Simulation summary

When GePtS [Pca2₁] is calculated with DFT-r2SCAN (remark: without LO-TO splitting), the top optical phonon is 363 cm⁻¹.
When MoO₆V₃ [R3] is calculated with DFT-r2SCAN (remark: doubtful; without LO-TO splitting), the top optical phonon is 607 cm⁻¹.
We ran MACE-MPA-0 (machine-learned potential) on Ba₃O₉Sc₄ [R3̄] (remark: without LO-TO splitting) and found that its top optical phonon is 687 cm⁻¹.
When AgAlCd₂Se₄ [I4̄2m] is calculated with DFT-r2SCAN (remark: without LO-TO splitting), the top optical phonon is 347 cm⁻¹.